crystal & space group & case & functional & remark & result \\
\hline
Sc$_2$ZrAl$_5$ & I4/mmm & neutral interstitial Zr, supercell size: 32 atoms & r²SCAN+SOC & - & N(E) within ~0.4 eV of E$_F$ 0.534 states/eV per atom \\
HfZrW$_2$C$_4$ & C2/m & - & PET-MAD-S 1.6 (machine-learned potential) & - & lowest Γ-point phonon frequency excluding acoustic modes (imaginary reported as negative) 89.34 cm^-1 \\
ordered HfS$_{1.5}$Se$_{0.5}$ & P2$_1$/m & neutral H in an interstitial position, supercell size: 24 atoms & r²SCAN+D3(BJ) & - & max. displacement of host atoms 0.112 Å \\
VCr8 & I4/mmm & (110) surface, 12.0 Å film & HSE12s & - & calculated band gap E$_g$ 0.00 eV \\
BaAgSbSe$_3$ & P2$_1$/m & - & r²SCAN & - & ΔH$_f$ -0.94 eV per atom \\
KNaTa2O6 & P4/mmm & - & r²SCAN & doubtful & reciprocal of the direction-averaged inverse hole effective mass 1.531 mₑ \\
Co$_4$Se$_4$BrCl$_3$ & P1 & - & rVV10 & doubtful: it relaxed to a cell whose proportions differ from the given one's by over 8% & ΔH$_f$ -0.54 eV per atom \\
Sr$_2$LaSbO$_6$ & P2$_1$/c & neutral La-on-Sr antisite defect, 40-atom host supercell, chemical potentials taken from the elemental phases & optB88-vdW & doubtful: it includes the strain energy of another functional's geometry & E$_f$ 0.00 eV \\
Cd$_5$B$_3$O$_9$Cl & Cm & neutral B vacancy (site 2 of 2), 36-atom host supercell, chemical potentials taken from the elemental phases & MACE-MPA-0 (machine-learned potential) & - & E$_f$ 8.19 eV \\
Nb$_4$MoGe$_3$ & C2/c & neutral Ge-on-Mo antisite defect, supercell size: 32 atoms & GGA-PBEsol & - & N(E) within ~0.4 eV of E$_F$ 0.575 states/eV per atom \\
ordered NbSe$_{1.5}$Te$_{0.5}$ & P$\bar{6}$m2 & Cl dopant on a Te site, 1 in every 6 substituted & r²SCAN & - & N(E) within ~0.4 eV of E$_F$ 0.726 states/eV per atom \\
Ba$_2$ZnAs$_2$ & C2/c & Au dopant on a Zn site, 1 in every 6 substituted & EV93 & - & calculated max. energy gap near E$_F$ 0.917 eV; calculated E$_{LUMO}$ − E$_{HOMO}$ 0.000 eV \\
Y$_3$Cu$_4$Zn$_2$ & C2/m & (110) face, 7.8 Å thick film & GGA-PBEsol & - & E$_{surf}$ 1.35 J/m2 \\
FeCo$_3$PtNi$_3$ & P2/m & Cu dopant on a Co site (next to 2 Co, 2 Fe, 6 Ni and 2 Pt), 1 in every 12 substituted & r²SCAN & - & N(E) within ~0.4 eV of E$_F$ 0.835 states/eV per atom; spin polarisation near the Fermi level -66.21 %; cell spin magnetic moment 42.56 μB; maximum atom-resolved spin moment 3.087 μB \\
Y$_4$PtZn$_2$Al & R$\bar{3}$m & (11$\bar{2}$0) face, 7.5 Å thick film & r²SCAN+SOC & - & N(E) within ~0.2 eV of E$_F$ 0.696 states/eV per atom \\
Pt$_4$NiCuAl$_9$ & Cm & neutral Al vacancy (site 1 of 9), supercell size: 45 atoms & HSEsol & - & N(E) within ~0.4 eV of E$_F$ 0.359 states/eV per atom \\